Crystal  Symmetry  System  Method  Remark  Largest local spin magnetic moment μ_spin [μB]
monoclinic Sr2SiO4  -  iridium incorporated on the silicon sublattice (Ir_Si), 1 out of 4  DFT-PBEsol  doubtful: the result may have an error that comes from the set-up or the analysis  1.226
ordered Hf0.5Ti0.5VO4  Cmmm, No. 65  -  DFT-HSE06  -  0.881
Ti4CrN5 (titanium chromium nitride)  R-3m, No. 166  -  DFT-HSE06  -  2.396
(11-20) KMnSbI6 surface  P312, No. 149  3.8 Å thick film  HISS  doubtful: the result may have an error that comes from the set-up or the analysis  4.644
EuCuGa3 intermetallic  I4mm, No. 107  (1 0 0) surface plane, 8.4 Å thick film  DFT-r2SCAN  not the ground state  6.922
paramontroseite VO2  Pnma, No. 62  -  HISS  -  0.870
γ-CuMoO4  P-1, No. 2  -  mBEEF  -  0.691
MnPdO4 (manganese palladium oxide)  C2/m, No. 12  nanosheet, N = 2 layers  DFT-r2SCAN  not the ground state  2.711
(0 1 0) CaCoTeO5 surface  C2/c, No. 15  9.2 Å thick film  DFT-r2SCAN  -  2.518
(1 0 0) scheelite-type KRuO4 surface  -  8.5 Å thick film  DFT-HSE06  doubtful: the result may owe much to the strain of another method's geometry  0.628
Bi4V2O11 (bismuth vanadium oxide)  P-1, No. 2  tungsten incorporated on the vanadium sublattice (W_V), 1 out of 4  DFT-PBEsol  doubtful: differences from other cells or methods may come from unequal k-meshes, smearings or other settings  0.232
Rh2MnSe6 (rhodium manganese selenide)  P-1, No. 2  -  DFT-HSE06  -  3.504